Simulation summary

| Formula | Symmetry | Method | Remark | Alloy formation enthalpy from the I41/amd parent compounds NbO2 and VO2 [meV per atom] |
|---|---|---|---|---|
| NbV3O8 | C222, orthorhombic | DFT-PBEsol | doubtful: it includes the strain energy of another functional's geometry | -19.62 |